We ran PBE+rVV10L on Cd4Mg3Te8Zn [I-4m2] (remark: doubtful: it includes the strain energy of another functional's geometry) and found that its mixing energy relative to CdZnTe2 and CdMgTe2 in the P-4m2 structure is 2.874 meV per atom.